First-principles data

crystal	symmetry	case	theory	remark	result
monoclinic HfO$_{2}$	-	Al-Sn pair (Al$_{\mathrm{Hf}}$–Sn$_{\mathrm{Hf}}$), charge 0, spin 1/2, about C1 symmetry, nucleus: Sn with 7 O at 2.03 to 2.37 Å, part of the defect, 2.28 Å from the atom with the most spin	DFT-HSE06	a lower, rearranged state exists; the isotropic part lacks core polarization	principal ¹¹⁹Sn hyperfine value (smallest in size) 68.3 MHz; principal ¹¹⁹Sn hyperfine value (middle in size) 73.2 MHz; principal ¹¹⁹Sn hyperfine value (largest in size) 83.1 MHz
surface-bound Mo(HBr)NBr$_{3}$ on (001)-oriented, Mo/N-terminated beta-phase Mo$_{2}$N	-	-	rev-vdW-DF2	some starts fell apart, so it may be short-lived	net Bader charge on the adsorbate -1.27 e; work function change on adsorption (one adsorbate per 1.08 nm²) -0.17 eV; highest harmonic wavenumber of the adsorbate 2427 cm-1
4L GaSe (AbbA BccB CbbC AccA stacking)	-	stacking sequence read from the bottom up, capital letters denote anions	optB86b-vdW	not checked against measurements; sensitive to the choice of valence shells	spacing between the facing atomic planes of layers 1 and 2 (from the bottom) 3.205 Å; spacing between the facing atomic planes of layers 2 and 3 (from the bottom) 3.240 Å; spacing between the facing atomic planes of layers 3 and 4 (from the bottom) 3.205 Å
HCOOH* → HCO* + OH* on CO-precovered Mo(110) (10.7 CO/nm²)	-	cell cross-section 1.12 nm^2	RPBE//rev-vdW-DF2	the barrier may be too high, as the path starts above the reactants' lowest state; the reactant is unbound in this method, so this means little	activation barrier from the adsorbed reactant 1.27 eV
amorphous In-Ga-Zn oxide (In:Ga:Zn = 3:2:1)	-	O atom (neighbours Ga at 1.92 Å (which has 4 O), Ga at 1.96 Å (4 O), Ga at 1.97 Å (4 O), In at 2.45 Å (6 O); 2.22 Å from the defect) at an O vacancy (charge +2; the missing O was bonded to 1 In and 2 Ga; nearest metals Ga at 1.9 Å, Ga at 2.1 Å, In at 2.1 Å, In at 3.3 Å and Ga at 3.5 Å), 1 eV broadening, energy scale calibrated to ZnO's measured peak	r2SCAN with half a core hole	not checked against measurements; a learned potential made the glass; includes a lasting rearrangement of the glass	peak cross-section of the O K-edge absorption (1st of 4 peaks) 1.60 Mb; peak cross-section of the O K-edge absorption (2nd of 4 peaks) 1.10 Mb; peak cross-section of the O K-edge absorption (3rd of 4 peaks) 0.59 Mb; peak cross-section of the O K-edge absorption (4th of 4 peaks) 0.51 Mb
initially bare diamond(100), with symmetric dimers (2×1), after adsorbing 11.9 Cl per nm²	-	1.01 nm² cell	r2SCAN+rVV10	from a provisional projection; r2SCAN+rVV10's magnetism here may be an artefact	mean ICOHP of the intact back bonds to C before the modification (surface C bonded to 1 Cl of the added atoms) -12.84 eV; mean ICOHP of the intact back bonds to C after the modification (surface C bonded to 1 Cl of the added atoms) -9.99 eV
4H-SiC	No. 186	Ga-Si pair (Ga$_{\mathrm{Si}}$–Si$_{\mathrm{C}}$), 4H polytype, charge 0, Cs symmetry, local vibrational mode: the highest of 2, in a phonon gap	PBEsol at r2SCAN's lattice	its lab check passed, but had no case like this	harmonic wavenumber 654 cm-1
Al	No. 225	Ag impurity on the (111) surface, Ag dopant occupying a surface Al lattice site in the middle of the terrace, one dopant per 8.5 Å step length, non-reconstructed (332) vicinal slab, 13.1 Å terraces, close-packed B-step with a triangular microfacet	DFT-PBEsol	-	height above the unrelaxed terrace 0.01 Å; shortest Ag-Al distance 2.79 Å